Computed values

crystal	symmetry	case	functional	remark	result
zinc-blende SiGe	F-43m	nearest-neighbor H(i)–Ga(Si) pair, ordered alloy phase, net charge 0	DFT-r2SCAN	such values missed their lab check; one k-point can split like atoms by about 0.3 eV	Ge 2p EB(defective) − EB(pristine) in the initial-state picture for an atom 2.4 Å from the defect centre 0.25 eV; Ge 2p EB(defective) − EB(pristine) in the initial-state picture for an atom 2.5 Å from the defect centre -0.29 eV; Ge 2p binding-energy shift from the defect-free crystal in the initial-state approximation (average of 2 atoms 2.7 Å from the defect center) -0.29 eV; Si 2p binding-energy shift from the defect-free crystal in the initial-state approximation (average of 2 atoms 3.7 Å from the defect center) 0.05 eV; Si 2p BE(defective) − BE(pristine), initial state only, 2-atom mean for the lower-valued of 2 kinds of site at 3.8 Å from the defect centre -0.02 eV; initial-state Si 2p core-level binding energy shift relative to the pristine crystal for an atom 3.8 Å from the defect center (higher value of 2 inequivalent site types at that distance) 0.11 eV
diamond-cubic Ge	Fd-3m	C on Ge's site next to N on Ge's site, at the measured lattice, charge -3	DFT-r2SCAN	such values missed their lab check; one k-point can split like atoms by about 0.3 eV	initial-state Ge 2p core-level binding-energy shift relative to the perfect crystal (single atom 4.5 Å from the defect center, lower value of the 2 inequivalent sites at that distance) -0.75 eV; initial-state ΔEB(Ge 2p) w.r.t. perfect crystal (avg. of 2 atoms at r = 4.5 Å from defect center, higher-valued of 2 site types at this r) -0.40 eV; Ge 2p EB(defective) − EB(pristine) in the initial-state picture for an atom 5.4 Å from the defect centre -0.71 eV